An O atom (bonded to 2 In, 1 Ga and 1 Zn; 2.62 Å from the defect) at interstitial H (charge -1; as a hydroxyl; nearest metals Zn at 2.4 Å, Ga at 2.4 Å, Ga at 2.5 Å, Ga at 2.6 Å and In at 2.7 Å) in amorphous InGaZnO4 of low density (5.53 g/cm³) was studied in HSE06 on r²SCAN geometries (remark: such values missed their lab check; a learned potential made the glass; metals trap two of the electrons, and in HSE06 such forms are almost never as stable as charge +1; includes a lasting rearrangement of the glass), where its quadrupole coupling C_Q of ¹⁷O equals 2.02 MHz.